## Sc2Co3Ga (space group R-3m), at 2.5 GPa
rVV10 results
volume: 14 Å³ per atom

## Fr2LaInI6 (space group Fm-3m)
HSE06 results
volume: 55 Å³ per atom